DFT results

| Compound | Symmetry | Method | Remark | Result |
|---|---|---|---|---|
| Mg3PtZn2 | P4/mmm, tetragonal | MACE-MPA-0 (machine-learned potential) | - | elastic constant C11 59.07 GPa; elastic constant C12 64.14 GPa; elastic constant C13 50.92 GPa; elastic constant C33 73.43 GPa; elastic constant C44 45.88 GPa |
| Ba2AuAl2 | R-3m, rhombohedral | DFT-PBEsol | - | elastic constant C11 78.68 GPa; elastic constant C12 29.55 GPa; elastic constant C13 2.41 GPa; elastic constant C33 28.40 GPa; elastic constant C44 -6.72 GPa; Drude plasma energy (mean over directions) 3.134 eV |
| AgIrS2 | P-3m1, trigonal | GAM | - | elastic constant C11 154.5 GPa; elastic constant C12 55.70 GPa; elastic constant C13 55.27 GPa; elastic constant C33 67.28 GPa; elastic constant C44 -4.43 GPa |
| YLaInSn | F-43m, cubic | BEEF-vdW | doubtful: the cell is unstable against strain in DFT | elastic constant C11 49.48 GPa; elastic constant C12 54.76 GPa; elastic constant C44 23.58 GPa |
| SiRu2O6 | P-31m | SevenNet-l3i5 (machine-learned potential) | - | elastic constant C11 305.5 GPa; elastic constant C12 363.6 GPa; elastic constant C13 253.3 GPa; elastic constant C33 442.8 GPa; elastic constant C44 157.7 GPa |
| FeZn | Pm-3m | SevenNet-0 (machine-learned potential) | doubtful: the cell is unstable against strain in DFT | elastic constant C11 83.50 GPa; elastic constant C12 100.4 GPa; elastic constant C44 75.75 GPa |
| GeV2C2Sn | P3m1, trigonal | DFT-PBEsol | - | elastic constant C11 153.3 GPa; elastic constant C12 101.5 GPa; elastic constant C13 102.0 GPa; elastic constant C33 214.5 GPa; elastic constant C44 -12.65 GPa |
| Au4Ga3 | I4/mmm | PET-OMat-S (machine-learned potential) | - | elastic constant C11 84.18 GPa; elastic constant C12 69.22 GPa; elastic constant C13 70.93 GPa; elastic constant C33 178.4 GPa; elastic constant C44 -23.79 GPa |
| MnGa2 | P6/mmm, hexagonal | PET-OMat-S (machine-learned potential) | doubtful: it relaxed to a cell whose proportions differ from the given one's by over 8% | elastic constant C11 77.18 GPa; elastic constant C12 115.7 GPa; elastic constant C13 39.37 GPa; elastic constant C33 151.5 GPa; elastic constant C44 17.91 GPa; highest zone-centre vibration of the computed cell 217.8 cm⁻¹ |
| InGa2Al | R-3m, rhombohedral | PET-MAD-S 1.6 (machine-learned potential) | - | elastic constant C11 62.62 GPa; elastic constant C12 50.27 GPa; elastic constant C13 48.36 GPa; elastic constant C33 70.00 GPa; elastic constant C44 -10.63 GPa |
| CuPtAgAl | F-43m, cubic | SevenNet-l3i5 (machine-learned potential) | doubtful: the cell is unstable against strain in DFT | elastic constant C11 121.1 GPa; elastic constant C12 155.0 GPa; elastic constant C44 24.46 GPa |
| NiSnP | F-43m, cubic | SOGGA11 | doubtful: the cell is unstable against strain in DFT | elastic constant C11 131.0 GPa; elastic constant C12 85.44 GPa; elastic constant C44 -18.11 GPa |
| CdZrN2 | R-3m, rhombohedral | MACE-MPA-0 (machine-learned potential) | - | elastic constant C11 312.2 GPa; elastic constant C12 137.1 GPa; elastic constant C13 103.0 GPa; elastic constant C33 214.4 GPa; elastic constant C44 2.33 GPa |
| SbB3N4 | P-4m2, tetragonal | PET-OMat-S (machine-learned potential) | - | elastic constant C11 521.9 GPa; elastic constant C12 118.8 GPa; elastic constant C13 105.4 GPa; elastic constant C33 337.7 GPa; elastic constant C44 -150.3 GPa |
| Zr2PdPt3Al2 | P3m1, trigonal | EAM (force field) | doubtful: it relaxed to a cell whose proportions differ from the given one's by over 8% | elastic constant C11 135.2 GPa; elastic constant C12 137.4 GPa; elastic constant C13 102.6 GPa; elastic constant C33 204.2 GPa; elastic constant C44 15.38 GPa |
| K2BaMnBr6 | P-3m1, trigonal | DFT-PBEsol | doubtful: the cell is unstable against strain in DFT | elastic constant C11 16.76 GPa; elastic constant C12 5.06 GPa; elastic constant C13 3.99 GPa; elastic constant C33 29.77 GPa; elastic constant C44 -6.05 GPa |
| full-Heusler MnRh2Sb | Fm-3m, cubic | DFT-PBEsol | doubtful: the cell is unstable against strain in DFT | elastic constant C11 84.47 GPa; elastic constant C12 243.5 GPa; elastic constant C44 83.68 GPa |
| K2BaS2 | I4/mmm, tetragonal | WC | doubtful: the cell is unstable against strain in DFT | elastic constant C11 58.75 GPa; elastic constant C12 12.30 GPa; elastic constant C13 11.77 GPa; elastic constant C33 81.99 GPa; elastic constant C44 -13.14 GPa |
| PbZn3O4 | P-4m2, tetragonal | DFT-PBEsol | doubtful: the cell is unstable against strain in DFT | elastic constant C11 182.9 GPa; elastic constant C12 73.63 GPa; elastic constant C13 110.2 GPa; elastic constant C33 134.5 GPa; elastic constant C44 -316.1 GPa |
| Tl2CaGeS4 | I-42m, tetragonal | PET-MAD-S 1.6 (machine-learned potential) | doubtful: the cell is unstable against strain in DFT | elastic constant C11 47.34 GPa; elastic constant C12 11.37 GPa; elastic constant C13 18.55 GPa; elastic constant C33 73.72 GPa; elastic constant C44 -2.30 GPa |
| KMgRhH6 | F-43m, cubic | MACE-MPA-0 (machine-learned potential) | doubtful: the cell is unstable against strain in DFT | elastic constant C11 74.97 GPa; elastic constant C12 29.64 GPa; elastic constant C44 -114.5 GPa |
| KBaSb | P4/nmm, tetragonal | rVV10 | doubtful: the cell is unstable against strain in DFT | elastic constant C11 19.61 GPa; elastic constant C12 1.11 GPa; elastic constant C13 11.06 GPa; elastic constant C33 26.00 GPa; elastic constant C44 0.24 GPa |
| Cu2SnSb | R-3m, rhombohedral | MACE-MPA-0 (machine-learned potential) | - | elastic constant C11 89.20 GPa; elastic constant C12 59.48 GPa; elastic constant C13 63.15 GPa; elastic constant C33 69.00 GPa; elastic constant C44 19.52 GPa |
| LiBiTi2O6 | P4mm | PBE0 | doubtful: the cell is unstable against strain in DFT | elastic constant C11 232.7 GPa; elastic constant C12 21.34 GPa; elastic constant C13 46.52 GPa; elastic constant C33 56.24 GPa; elastic constant C44 -14.78 GPa |